DFT results

We ran SevenNet-0 (machine-learned potential) on Sr2HfZrO6 (I4/m) (remark: doubtful: the cell and its end members may not have kept one structure) and found that its alloy formation enthalpy from the I4/mcm parent compounds SrHfO<sub>3</sub> and SrZrO<sub>3</sub> is -0.607 meV atom⁻¹.